Calculated properties

PdCu2Al [F-43m] was studied in PET-OMat-S (machine-learned potential), where its elastic stiffness constant C11 equals 139.7 GPa, its elastic stiffness constant C12 equals 143.6 GPa and its elastic stiffness constant C44 equals 76.17 GPa.
ScGa4AlSb6 [P3m1] was studied in PET-OMAD-S (machine-learned potential) (remark: doubtful: the cell is unstable against strain in DFT), where its elastic stiffness constant C11 equals 74.18 GPa, its elastic stiffness constant C12 equals 33.63 GPa, its elastic stiffness constant C13 equals 29.91 GPa, its elastic stiffness constant C33 equals 94.39 GPa and its elastic stiffness constant C44 equals -9.13 GPa.
RaAlInBr6 [R3] was studied in rVV10, where its elastic stiffness constant C11 equals 14.83 GPa, its elastic stiffness constant C12 equals 7.44 GPa, its elastic stiffness constant C13 equals 5.65 GPa, its elastic stiffness constant C33 equals 19.58 GPa, its elastic stiffness constant C44 equals 3.49 GPa and its maximum zone-centre phonon frequency ω_max of the modelled cell equals 355.7 cm⁻¹.
Within DFT-PBEsol, tetragonal Ge2NbTaTi2 [P-4m2] (remark: doubtful: the cell is unstable against strain in DFT) is found to have an elastic stiffness constant C11 of 175.8 GPa, an elastic stiffness constant C12 of 203.2 GPa, an elastic stiffness constant C13 of 84.07 GPa, an elastic stiffness constant C33 of 331.8 GPa and an elastic stiffness constant C44 of 62.96 GPa.
cubic AlCuNiTi [F-43m] was studied in EAM (force field), where its elastic stiffness constant C11 equals 91.85 GPa, its elastic stiffness constant C12 equals 95.48 GPa and its elastic stiffness constant C44 equals 64.12 GPa.
Within PET-OMat-S (machine-learned potential), B7NP6 [I-4m2] is found to have an elastic stiffness constant C11 of 387.8 GPa, an elastic stiffness constant C12 of 25.87 GPa, an elastic stiffness constant C13 of 73.59 GPa, an elastic stiffness constant C33 of 357.4 GPa and an elastic stiffness constant C44 of -810.8 GPa.
NaAlS2 [P-4m2] was studied in DFT-PBEsol, where its elastic stiffness constant C11 equals 95.81 GPa, its elastic stiffness constant C12 equals 10.51 GPa, its elastic stiffness constant C13 equals 32.69 GPa, its elastic stiffness constant C33 equals 82.67 GPa and its elastic stiffness constant C44 equals -0.21 GPa.
tetragonal S4VY [I41/a] was studied in PET-OMAD-S (machine-learned potential), where its elastic stiffness constant C11 equals 105.8 GPa, its elastic stiffness constant C12 equals 62.01 GPa, its elastic stiffness constant C13 equals 58.08 GPa, its elastic stiffness constant C33 equals 97.11 GPa and its elastic stiffness constant C44 equals 16.73 GPa.
Within EAM (force field), trigonal Al3CuTi [P3m1] is found to have an elastic stiffness constant C11 of 37.07 GPa, an elastic stiffness constant C12 of 78.44 GPa, an elastic stiffness constant C13 of 48.93 GPa, an elastic stiffness constant C33 of 105.2 GPa and an elastic stiffness constant C44 of 4.84 GPa.
tetragonal IIn2LaO4 [P4/mmm] was studied in DFT-HSE06 (remark: doubtful: the cell is unstable against strain in DFT), where its elastic stiffness constant C11 equals 187.2 GPa, its elastic stiffness constant C12 equals 73.76 GPa, its elastic stiffness constant C13 equals 21.17 GPa, its elastic stiffness constant C33 equals 78.14 GPa and its elastic stiffness constant C44 equals -36.11 GPa.
tetragonal N2PbSr [I-42d] was studied in PET-OMat-S+D3(BJ) (machine-learned potential) (remark: doubtful: the cell is unstable against strain in DFT), where its elastic stiffness constant C11 equals 186.2 GPa, its elastic stiffness constant C12 equals 59.08 GPa, its elastic stiffness constant C13 equals 52.03 GPa, its elastic stiffness constant C33 equals 62.85 GPa and its elastic stiffness constant C44 equals 34.29 GPa.
rhombohedral AlCl6Os [R-3m] was studied in PET-OMat-S (machine-learned potential) (remark: not the ground state), where its elastic stiffness constant C11 equals 1.39 GPa, its elastic stiffness constant C12 equals 0.56 GPa, its elastic stiffness constant C13 equals 0.75 GPa, its elastic stiffness constant C33 equals 42.35 GPa, its elastic stiffness constant C44 equals 0.01 GPa and its maximum zone-centre phonon frequency ω_max of the modelled cell equals 376.4 cm⁻¹.